| formula | system | method | remark | desorption energy of the etch product [eV] |
|---|---|---|---|---|
| AlOF in the amorphous phase | reaction AlH2* + F* → Al vacancy + AlH2F(g) at a top Al atom (originally bonded to 4 F and 2 O), rebuilt surface structure, A_cell = 1.39 nm² | rev-vdW-DF2//r2SCAN+rVV10 | not checked against measurements; a state may be metastable; one site of one small amorphous model | 4.03 |